Within PBEsol, Co6Ti2ZrP6 (Fmmm) (remark: doubtful: it relaxed to a cell whose proportions differ from the given one's by over 8%) is found to have a mean density of states in a window of roughly ±0.4 eV centred on EF of 0.657 states/eV per atom, a DOS spin polarization near EF of 5.74 %, a maximum spin magnetic moment on a single atom of 0.426 Bohr magnetons and a ΔE_mix vs. I4/mmm ZrCo2P2 and I4/mmm TiCo2P2 of 4.216 meV/atom.
Within r2SCAN, P replacing N (P_N) in AgH3NBr (P2_1/m) (1 in 12) is found to have a substitution energy E_sub of 1.3 eV.
Within PBEsol, neutral antisite Sb on the Cu sublattice (Sb_Cu) in CuEuSb (P6_3/mmc) (24-atom cell) is found to have a net μ_spin per cell of 55.91 Bohr magnetons and a maximum spin magnetic moment on a single atom of 6.834 Bohr magnetons.
Within PBEsol+DMFT, MoW3 (Fm-3m) is found to have a largest long-lived d-shell local moment in the paramagnetic state of 0.061 Bohr magnetons, a largest instantaneous d-shell magnetic moment of 1.712 Bohr magnetons and a quasiparticle mass renormalisation of 1.026.